{"formula": "Cu2Mg4La", "sg": "P4_2/mnm", "xc": "DFT-r2SCAN", "ΔEf [eV per atom]": -0.11}
{"formula": "BiPd2Ca2", "sg": "Immm", "xc": "DFT-r2SCAN", "ΔEf [eV per atom]": -0.79}
{"formula": "Sn2AuPdBa", "sg": "P4/nmm", "xc": "DFT-r2SCAN", "ΔEf [eV per atom]": -0.70}
{"formula": "Ca6Ge2ON", "sg": "Fm-3m", "xc": "DFT-r2SCAN", "ΔEf [eV per atom]": -1.32}
{"formula": "MgZrPtAg", "sg": "F-43m", "xc": "DFT-r2SCAN", "ΔEf [eV per atom]": -0.61}
{"formula": "C10H19N2O5P", "sg": "P-1", "xc": "r2SCAN+rVV10", "ΔEf [eV per atom]": -0.46}
{"formula": "PtIr5Ti6", "sg": "C2/m", "xc": "DFT-r2SCAN", "ΔEf [eV per atom]": -0.94}
{"formula": "RuAgTlF6", "sg": "C2", "xc": "DFT-r2SCAN", "ΔEf [eV per atom]": -1.84}
{"formula": "Cs2NaCeF6", "sg": "Fm-3m", "xc": "r2SCAN+U", "ΔEf [eV per atom]": -3.56}
{"formula": "AlSe", "sg": "P63mc", "xc": "r2SCAN+rVV10", "ΔEf [eV per atom]": -0.82}
{"formula": "BiSr2Se4", "sg": "Pbam", "xc": "r2SCAN+rVV10", "ΔEf [eV per atom]": -1.43}
{"formula": "InNi5Sb", "sg": "P4/mmm", "xc": "DFT-r2SCAN", "ΔEf [eV per atom]": -0.05}